First-principles data

| formula | space group | system | method | result | lab value |
|---|---|---|---|---|---|
| La2O3 | R-3 | - | DFT (LDA) | relative energy E_rel (reference: P-3m1 structure) 124.5 meV atom⁻¹ | - |
| orthorhombic AlY₂N₃ | Immm | +0.8% equibiaxial strain in (010) | optB86b-vdW | ΔE vs. the undeformed cell 1.682 meV atom⁻¹; average in-plane normal stress (+ tensile, − compressive) 2.883 GPa | - |
| trigonal manganese ditelluride | P-3m1 | - | DFT-HSE06 | DOS within ~0.2 eV of EF 0.334 states/eV per atom; DOS spin polarization near EF 68.10 %; largest local spin magnetic moment μ_spin 4.069 μ_B | MnTe2 (cubic, Pa-3): ordered moment 5 μB (for Mn, 4.2 K) |
| monoclinic AlGaSb₂ | P2/m | - | DFT-r2SCAN | mean bond length between the Sb site and its 4 nearest neighbours 2.721 angstrom | - |